First-principles data

Crystal	System	Functional	Remark	Shortest Al-Al distance within the cluster [Å]	Shortest distance to a surface N atom [Å]	Net Bader charge on the cluster [e]	Net Hirshfeld spin moment on the cluster [μB]	Adhesion energy against the free cluster frozen in this shape (positive if bound) [eV]
Al_4 on NH-terminated TiN(111), NH filling every site of the next N layer	energetically preferred 3D or upright adsorption geometry	r2SCAN+rVV10	an idealized termination	2.64	1.91	4.50	0.7	7.34